Calculations on a Cd substitutional on Mg (CdMg) in BiIn<sub>9</sub>Mg<sub>2</sub> [P4/mmm] (1 out of 4) with r2SCAN meta-GGA yield a change in volume per atom of 0.721 %.
With r2SCAN meta-GGA, we obtain for Ta<sub>3</sub>NaK<sub>2</sub>O<sub>9</sub> [P-3m1] a lattice constant a of 5.623 Å and a lattice constant c of 6.883 Å.
Calculations on the Cd<sub>5</sub>S<sub>2</sub>Se<sub>2</sub>Te (010) surface [Cm] (film 4.3 angstroms in thickness) with r2SCAN meta-GGA yield a calculated band gap of 2.41 eV.
With r²SCAN+D3(BJ), we obtain for BiCdBaF [P4/nmm] a volume of 26.4 Å³/atom.
With DFT (PBEsol), we obtain for the CuNiRu (010) surface [Imm2] (film 7.2 angstroms in thickness) a surface energy of 2.43 J/m2.
With PBEsol+DMFT, we obtain for a neutral Mn-on-Sc antisite in ScMnRuSi2 [I-4m2] (25-atom cell) a largest lasting moment of a d shell in the paramagnet of 3.823 μB and a largest instantaneous moment of a d shell of 3.926 μB.
With HSE06 hybrid DFT, we obtain for the (010) surface of ZrTe2 [C2/m] (7.7 Å film) (remark: doubtful: this k-mesh is coarse for a metal) a work function of 5.08 eV.
Calculations on the Ca<sub>2</sub>SrN<sub>2</sub> (11-20) surface [P-3m1] (film 9.8 angstroms in thickness) with HSE06 hybrid DFT yield a surface energy of 1.09 J/m2.
With PBEsol+D3, we obtain for K<sub>5</sub>CsS<sub>6</sub> [Amm2] (remark: doubtful: it includes the strain energy of another functional's geometry) an energy of mixing from KS and CsS in the P-62m structure of 6.545 meV/atom.
With HLE17, we obtain for a S substitutional on Cl (SCl) (site 2 of 3) in BiYCl<sub>6</sub> [C2] (1 out of 24) a net spin moment of the cell of 0.999 μB and a largest spin moment on one atom of 0.600 μB.
With DFT (PBEsol), we obtain for a neutral Pt vacancy defect (VPt) in Al<sub>2</sub>Cu<sub>2</sub>PtIrTi<sub>2</sub> [P-4m2] (supercell of 32 atoms) a density of states within about 0.4 eV of the Fermi level of 0.596 states/eV per atom.
Calculations on a 2D form of AgScP<sub>2</sub>Se<sub>6</sub> [P-31c] (layer count 4) with r²SCAN+D3(BJ) yield a calculated band gap of 1.79 eV.
Calculations on the In<sub>2</sub>Pd (010) surface [Fddd] (film 12.3 angstroms in thickness) with vdW-DF3-opt2 yield a density of states within about 0.2 eV of the Fermi level of 0.455 states/eV per atom.
Calculations on SnLi<sub>2</sub>K<sub>2</sub>Te<sub>4</sub> [Fmm2] with DFT-LDA yield a hole mass (harmonic mean over directions) of 0.615 m_e.
Calculations on a neutral O vacancy defect (VO) (site 2 of 2) in RuHfPb<sub>2</sub>O<sub>6</sub> [I4/m] (30-atom host supercell, chemical potentials taken from the elemental phases) with r²SCAN+rVV10 (remark: doubtful: it includes the strain energy of another functional's geometry) yield a formation energy of 4.32 eV.
With r²SCAN-L, we obtain for a Fe substitutional on vanadium (Fe<sub>V</sub>) in 1T-VS<sub>2</sub> (25% Fe substitution) (remark: doubtful) a density of states within about 0.4 eV of the Fermi level of 0.407 states/eV per atom, a spin polarisation near the Fermi level of 54.64 %, a net spin moment of the cell of 1.016 μB and a largest spin moment on one atom of 0.756 μB.
Calculations on a Nb substitutional on Ni (NbNi) in NiBa<sub>3</sub>O<sub>4</sub> [R-3c] (1 out of 4) with r2SCAN meta-GGA yield a net spin moment of the cell of 5 μB and a largest spin moment on one atom of 1.302 μB.
With PET-MAD-S 1.6 (machine-learned potential), we obtain for Ba2LaAu [P4mm] an elastic constant C44 of 7.38 GPa, a Poisson's ratio (Hill average) of 0.319, a longitudinal speed of sound in a polycrystal of 2.175 km/s, a transverse speed of sound in a polycrystal of 1.122 km/s and an elastic Debye temperature of 108.3 K.
Calculations on a vanadium substitutional on Nb (site 1 of 2) in Sn<sub>2</sub>MoNb<sub>5</sub> [P-4m2] (10% V substitution) with DFT (PBEsol) yield a density of states within about 0.4 eV of the Fermi level of 1.021 states/eV per atom.
Calculations on a Bi substitutional on Sb (BiSb) in famatinite Cu<sub>3</sub>SbS<sub>4</sub> (1 out of 4) with HSE06 hybrid DFT yield a density of states within about 0.4 eV of the Fermi level of 0.088 states/eV per atom.
With HSE06 hybrid DFT, we obtain for a Pt substitutional on Ta (PtTa) in TaS<sub>2</sub> [R-3m] (1 out of 8) a density of states within about 0.4 eV of the Fermi level of 0.387 states/eV per atom.
With PET-OMat-S (machine-learned potential), we obtain for RhIr<sub>2</sub>Fe [I-4m2] a lowest optical phonon at the zone centre (negative if imaginary) of 134.2 cm⁻¹.
With HSE06 hybrid DFT, we obtain for the (11-20) surface of Ca2AsI [R-3m] (6.5 Å film) an electron affinity of 2.65 eV.
With r2SCAN meta-GGA, we obtain for a Cu substitutional on Ca (CuCa) in Ti<sub>2</sub>CaO<sub>4</sub> [Cmcm] (1 out of 6) a density of states within about 0.4 eV of the Fermi level of 0.404 states/eV per atom.
With MGGAC, we obtain for Ge substituting for C in Ti2C [I41/amd] (1 in 8) a density of states within about 0.4 eV of the Fermi level of 0.562 states/eV per atom.
Calculations on a Zr substitutional on Hf (ZrHf) in Nb<sub>2</sub>HfP [Cmcm] (1 out of 6) with r²SCAN+SOC yield a density of states within about 0.4 eV of the Fermi level of 0.460 states/eV per atom.
With DFT (PBEsol), we obtain for Al<sub>2</sub>GaAsSb<sub>2</sub> [Cm] a formation energy of -0.19 eV/atom.
Calculations on a neutral Pd-on-Si antisite in Pd4Ni2Ge2Si [Amm2] (36-atom cell, from the pure elements) with r2SCAN meta-GGA yield a formation energy of 3.95 eV.
With DFT (PBEsol), we obtain for a neutral O vacancy defect (Va<sub>O</sub>) (site 1 of 2) in HfV<sub>2</sub>MgO<sub>6</sub> [R3] (supercell of 40 atoms) a net spin moment of the cell of 16 μB and a largest spin moment on one atom of 1.629 μB.
With BEEF-vdW, we obtain for the Ni<sub>2</sub>PdPtFe<sub>6</sub> (110) surface [P4mm] (film 7.5 angstroms in thickness) (remark: doubtful: it includes the strain energy of another functional's geometry) a surface energy of 2.01 J/m2.
Calculations on a neutral Se vacancy (next to 2 Cd and 2 Zn) in Cd3ZnSe2Te2 [Amm2] (32-atom cell, from the pure elements) with r²SCAN+D3(BJ) (remark: doubtful: it includes the strain energy of another functional's geometry) yield a formation energy of 3.28 eV.
Calculations on Sn substituting for Si (next to 4 Hf and 4 Si) in HfSi2 [C2/c] (1 in 20) with HISS yield a density of states within about 0.4 eV of the Fermi level of 0.210 states/eV per atom.